{"formula": "AsCaFe2P", "sg": "I4mm", "xc": "r2SCAN", "average QTAIM charge of Ca [e]": 1.46, "average QTAIM charge of Fe [e]": 0.45, "average QTAIM charge of As [e]": -1.13, "average QTAIM charge of P [e]": -1.23}
{"formula": "EuNi12B6", "sg": "R-3m", "xc": "r2SCAN", "Eu 5d contribution to N(EF) in states per eV per Eu atom": 0.26, "Eu 4f contribution to N(EF) in states per eV per Eu atom": 1.83, "Ni 3d contribution to N(EF) in states per eV per Ni atom": 0.49, "B 2p contribution to N(EF) in states per eV per B atom": 0.26}